Relaxed structures from a DFT study of AlI3 adsorbed on Al/Rh-terminated RhAl(110) precovered with 3.0 PF3 per nm²

They can include metastable forms and reference structures, such as a clean host or a free molecule. Learned potentials proposed many of the starting structures, and made any amorphous part.

A slab (Al33F9I3P3Rh32), relaxed in rev-vdW-DF2 with the first 32 atoms held:
80
Lattice="10.3569 0 0 -3.4523 9.7646 0 0 0 25" pbc="T T F"
Rh 0.863 1.221 6
Al 3.452 1.221 6
Rh 6.042 1.221 6
Al 8.631 1.221 6
Al 0 3.662 6
Rh 2.589 3.662 6
Al 5.178 3.662 6
Rh 7.768 3.662 6
Rh -0.863 6.103 6
Al 1.726 6.103 6
Rh 4.315 6.103 6
Al 6.905 6.103 6
Al -1.726 8.544 6
Rh 0.863 8.544 6
Al 3.452 8.544 6
Rh 6.042 8.544 6
Al 0 0 8.114
Rh 2.589 0 8.114
Al 5.178 0 8.114
Rh 7.768 0 8.114
Rh -0.863 2.441 8.114
Al 1.726 2.441 8.114
Rh 4.315 2.441 8.114
Al 6.905 2.441 8.114
Al -1.726 4.882 8.114
Rh 0.863 4.882 8.114
Al 3.452 4.882 8.114
Rh 6.042 4.882 8.114
Rh -2.589 7.324 8.114
Al 0 7.324 8.114
Rh 2.589 7.324 8.114
Al 5.179 7.324 8.114
Al 3.445 1.201 10.236
Rh 6.023 1.232 10.235
Rh 0.817 1.256 10.207
Rh 2.635 3.628 10.204
Al 0.004 3.678 10.219
Rh 7.781 3.652 10.226
Rh -0.878 6.117 10.164
Al 1.717 6.088 10.22
Rh 4.291 6.113 10.23
Al 6.888 6.092 10.235
Rh 0.898 8.516 10.202
Rh 6.042 8.547 10.192
Al -1.716 8.572 10.2
Al 8.616 1.21 10.267
Al 5.192 3.672 10.276
Al 3.463 8.556 10.261
Rh 0.868 4.878 12.204
Rh -0.883 9.757 12.224
Rh 7.753 0.011 12.34
Al 1.716 2.435 12.324
Al -1.723 4.946 12.329
Al -0.063 7.324 12.348
Al 5.179 7.343 12.348
Rh -2.574 7.362 12.251
Al 0.009 0.002 12.369
Al 6.895 2.451 12.38
Al 3.447 4.87 12.361
Rh 6.037 4.919 12.357
Rh 2.535 7.295 12.443
Al 1.709 9.743 12.35
Rh 4.291 2.409 12.47
Rh -0.874 2.506 12.451
P 4.143 2.199 14.642
P -0.642 2.775 14.616
P 2.186 7.171 14.605
Al 7.546 7.632 14.633
I 5.178 9.11 14.981
I 6.446 5.201 15.098
F 0.852 6.506 15.135
F -0.312 4.201 15.212
F 3.329 1.011 15.282
F 0.491 1.991 15.402
F 2.043 8.507 15.447
F 5.46 2.01 15.502
F 3.496 3.362 15.499
F 8.517 2.459 15.599
F 3.166 6.403 15.578
I -1.725 8.167 16.837

A slab (Al33F9I3P3Rh32), relaxed in rev-vdW-DF2 with the first 32 atoms held:
80
Lattice="10.3569 0 0 -3.4523 9.7646 0 0 0 25" pbc="T T F"
Rh 0.863 1.221 6
Al 3.452 1.221 6
Rh 6.042 1.221 6
Al 8.631 1.221 6
Al 0 3.662 6
Rh 2.589 3.662 6
Al 5.178 3.662 6
Rh 7.768 3.662 6
Rh -0.863 6.103 6
Al 1.726 6.103 6
Rh 4.315 6.103 6
Al 6.905 6.103 6
Al -1.726 8.544 6
Rh 0.863 8.544 6
Al 3.452 8.544 6
Rh 6.042 8.544 6
Al 0 0 8.114
Rh 2.589 0 8.114
Al 5.178 0 8.114
Rh 7.768 0 8.114
Rh -0.863 2.441 8.114
Al 1.726 2.441 8.114
Rh 4.315 2.441 8.114
Al 6.905 2.441 8.114
Al -1.726 4.882 8.114
Rh 0.863 4.882 8.114
Al 3.452 4.882 8.114
Rh 6.042 4.882 8.114
Rh -2.589 7.324 8.114
Al 0 7.324 8.114
Rh 2.589 7.324 8.114
Al 5.179 7.324 8.114
Rh 0.873 1.202 10.183
Al 3.455 1.223 10.227
Al 8.631 1.222 10.201
Rh 6.009 1.252 10.204
Al 0.005 3.641 10.245
Rh 2.591 3.662 10.244
Al 5.174 3.687 10.242
Rh 7.765 3.669 10.177
Rh -0.84 6.074 10.238
Rh 4.28 6.139 10.231
Al 6.905 6.109 10.227
Al -1.724 8.51 10.238
Rh 0.881 8.523 10.213
Rh 6.055 8.525 10.214
Al 3.448 8.565 10.236
Al 1.726 6.098 10.265
Rh 7.752 0.062 12.237
Al 0.015 0 12.304
Al 5.154 0.035 12.312
Al 1.726 2.361 12.329
Rh 9.446 2.427 12.255
Al 6.895 2.485 12.32
Al 8.639 4.842 12.332
Rh 6.088 4.911 12.265
Rh -0.871 9.724 12.282
Al 3.466 4.911 12.351
Rh -2.549 7.324 12.396
Al 0.017 7.295 12.35
Al 5.151 7.372 12.359
Rh 4.315 2.463 12.463
Rh 0.873 4.819 12.488
Rh 2.591 7.366 12.475
Al -1.665 8.796 14.333
I 9.024 0.859 14.62
P 4.51 2.573 14.636
P 0.707 4.351 14.629
P 2.445 7.806 14.621
I 6.466 6.251 14.689
F 1.156 2.9 15.132
F 2.607 9.291 15.17
F 5.952 2.534 15.307
F 1.035 7.577 15.329
F 3.988 3.849 15.423
F -0.697 4.395 15.37
F 3.841 1.491 15.568
F 1.521 5.112 15.745
F 3.345 7.124 15.723
I -1.765 8.796 16.838

A slab (Al33F9I3P3Rh32), relaxed in rev-vdW-DF2 with the first 32 atoms held:
80
Lattice="10.3569 0 0 -3.4523 9.7646 0 0 0 25" pbc="T T F"
Rh 0.863 1.221 6
Al 3.452 1.221 6
Rh 6.042 1.221 6
Al 8.631 1.221 6
Al 0 3.662 6
Rh 2.589 3.662 6
Al 5.178 3.662 6
Rh 7.768 3.662 6
Rh -0.863 6.103 6
Al 1.726 6.103 6
Rh 4.315 6.103 6
Al 6.905 6.103 6
Al -1.726 8.544 6
Rh 0.863 8.544 6
Al 3.452 8.544 6
Rh 6.042 8.544 6
Al 0 0 8.114
Rh 2.589 0 8.114
Al 5.178 0 8.114
Rh 7.768 0 8.114
Rh -0.863 2.441 8.114
Al 1.726 2.441 8.114
Rh 4.315 2.441 8.114
Al 6.905 2.441 8.114
Al -1.726 4.882 8.114
Rh 0.863 4.882 8.114
Al 3.452 4.882 8.114
Rh 6.042 4.882 8.114
Rh -2.589 7.324 8.114
Al 0 7.324 8.114
Rh 2.589 7.324 8.114
Al 5.179 7.324 8.114
Rh 0.911 1.191 10.206
Rh 6.069 1.208 10.22
Al 8.645 1.226 10.21
Al -0.004 3.654 10.209
Rh 2.559 3.686 10.215
Al 5.172 3.661 10.22
Rh 7.748 3.666 10.181
Rh -0.855 6.097 10.207
Rh 4.315 6.091 10.223
Al 6.888 6.098 10.233
Al -1.726 8.542 10.247
Rh 0.837 8.563 10.231
Rh 6.016 8.562 10.21
Al 3.467 1.237 10.251
Al 1.724 6.12 10.251
Al 3.438 8.538 10.25
Rh -0.844 2.436 12.193
Al 1.734 2.441 12.341
Al 6.945 2.445 12.334
Rh 4.293 2.526 12.266
Rh 6.056 4.898 12.343
Al 8.615 4.876 12.288
Rh 7.717 7.298 12.303
Rh 2.522 7.366 12.313
Al 5.131 7.357 12.328
Al 6.906 9.752 12.338
Al 5.165 0.032 12.358
Rh 7.773 0.052 12.435
Rh 0.803 4.869 12.427
Al 3.408 4.919 12.388
Al -0.049 7.315 12.385
Rh 2.586 0.006 12.49
Al 6.87 6.298 14.325
P 7.964 0.262 14.608
P 0.518 4.567 14.58
I 5.524 3.261 14.657
P -0.909 9.731 14.678
I 3.516 6.584 14.831
F -0.864 3.986 15.101
F 8.492 1.598 15.262
F 1.179 0.228 15.437
F 1.457 3.583 15.4
F -0.501 8.402 15.433
F 5.469 9.076 15.443
F 6.678 0.094 15.521
F 3.426 0.942 15.553
F 0.554 5.779 15.591
I 7.216 6.221 16.8

A slab (Al33F9I3P3Rh32), relaxed in rev-vdW-DF2 with the first 32 atoms held:
80
Lattice="10.3569 0 0 -3.4523 9.7646 0 0 0 27.5" pbc="T T F"
Rh 0.863 1.221 6
Al 3.452 1.221 6
Rh 6.042 1.221 6
Al 8.631 1.221 6
Al 0 3.662 6
Rh 2.589 3.662 6
Al 5.178 3.662 6
Rh 7.768 3.662 6
Rh -0.863 6.103 6
Al 1.726 6.103 6
Rh 4.315 6.103 6
Al 6.905 6.103 6
Al -1.726 8.544 6
Rh 0.863 8.544 6
Al 3.452 8.544 6
Rh 6.042 8.544 6
Al 0 0 8.114
Rh 2.589 0 8.114
Al 5.178 0 8.114
Rh 7.768 0 8.114
Rh -0.863 2.441 8.114
Al 1.726 2.441 8.114
Rh 4.315 2.441 8.114
Al 6.905 2.441 8.114
Al -1.726 4.882 8.114
Rh 0.863 4.882 8.114
Al 3.452 4.882 8.114
Rh 6.042 4.882 8.114
Rh -2.589 7.324 8.114
Al 0 7.324 8.114
Rh 2.589 7.324 8.114
Al 5.179 7.324 8.114
Al 3.446 1.209 10.236
Rh 6.04 1.216 10.181
Rh 0.815 1.254 10.211
Al 5.171 3.65 10.248
Rh 2.588 3.655 10.18
Rh 7.764 3.666 10.245
Rh -0.86 6.106 10.177
Rh 4.32 6.1 10.243
Al 6.911 6.114 10.246
Rh 0.91 8.509 10.209
Al -1.72 8.554 10.235
Rh 6.043 8.55 10.178
Al 8.62 1.215 10.252
Al 0.005 3.673 10.25
Al 1.725 6.091 10.252
Al 3.462 8.553 10.251
Rh 2.59 -0.001 12.225
Rh 4.307 2.429 12.25
Rh -2.584 7.329 12.248
Rh 7.768 0.005 12.258
Rh 0.868 4.882 12.257
Al 5.145 0.011 12.426
Al 1.751 2.414 12.425
Al 6.863 2.414 12.371
Al 3.441 4.834 12.369
Al -1.694 4.923 12.363
Rh 6.048 4.888 12.45
Al -0.031 7.348 12.413
Al 5.206 7.364 12.361
Al -3.417 9.743 12.416
Rh 9.477 2.452 12.457
Rh 2.608 7.311 12.45
P 9.48 2.337 14.63
P 6.152 5.036 14.615
P 2.517 7.323 14.626
F 7.557 4.949 15.347
F 5.664 6.358 15.341
F 1.152 7.668 15.347
F -0.083 1.175 15.36
F 8.117 2.145 15.414
F 2.834 6.004 15.441
F 3.432 8.314 15.445
F -0.3 3.527 15.494
F 5.384 4.007 15.53
I -1.948 8.364 16.945
Al -0.832 7.666 19.037
I 1.637 7.665 19.194
I -2.194 6.963 20.975

A slab (Al32F9P3Rh32), relaxed in rev-vdW-DF2 with the first 32 atoms held:
76
Lattice="10.3569 0 0 -3.4523 9.7646 0 0 0 25" pbc="T T F"
Rh 0.863 1.221 6
Al 3.452 1.221 6
Rh 6.042 1.221 6
Al 8.631 1.221 6
Al 0 3.662 6
Rh 2.589 3.662 6
Al 5.178 3.662 6
Rh 7.768 3.662 6
Rh -0.863 6.103 6
Al 1.726 6.103 6
Rh 4.315 6.103 6
Al 6.905 6.103 6
Al -1.726 8.544 6
Rh 0.863 8.544 6
Al 3.452 8.544 6
Rh 6.042 8.544 6
Al 0 0 8.114
Rh 2.589 0 8.114
Al 5.178 0 8.114
Rh 7.768 0 8.114
Rh -0.863 2.441 8.114
Al 1.726 2.441 8.114
Rh 4.315 2.441 8.114
Al 6.905 2.441 8.114
Al -1.726 4.882 8.114
Rh 0.863 4.882 8.114
Al 3.452 4.882 8.114
Rh 6.042 4.882 8.114
Rh -2.589 7.324 8.114
Al 0 7.324 8.114
Rh 2.589 7.324 8.114
Al 5.179 7.324 8.114
Rh 0.904 1.191 10.21
Al 3.466 1.24 10.243
Rh 6.084 1.194 10.21
Al 8.642 1.236 10.246
Al -0.008 3.647 10.247
Rh 2.55 3.693 10.21
Al 5.179 3.663 10.235
Rh 7.769 3.661 10.177
Rh -0.824 6.071 10.21
Al 1.737 6.119 10.246
Rh 4.314 6.103 10.177
Al 6.904 6.102 10.236
Al -1.739 8.526 10.245
Al 3.442 8.531 10.247
Rh 0.821 8.572 10.21
Rh 5.998 8.57 10.21
Rh -0.855 2.442 12.244
Rh 4.324 2.454 12.227
Rh 6.042 4.883 12.247
Rh 2.587 7.331 12.244
Rh 7.762 7.315 12.23
Al 5.175 0.017 12.36
Al 1.743 2.444 12.36
Al 6.895 2.487 12.424
Al 3.498 4.889 12.425
Al 8.581 4.877 12.421
Al -0.013 7.311 12.361
Al 5.19 7.275 12.421
Al 6.897 9.749 12.361
Rh 2.589 0 12.469
Rh 7.768 0.004 12.462
Rh 0.866 4.883 12.462
P 0.845 4.838 14.64
P -0.904 9.708 14.649
P 4.284 9.738 14.64
F 1.164 0.049 15.412
F 1.281 3.518 15.402
F -0.504 5.083 15.429
F -0.353 8.434 15.412
F 4.978 8.557 15.431
F 2.896 9.698 15.405
F 3.323 1.029 15.49
F 8.375 1.165 15.458
F 1.743 5.845 15.462
